crystal; symmetry; functional; density of states within about 0.2 eV of the Fermi level [states/eV per atom]
Pb3Si2C; I-4m2; r²SCAN; 0.191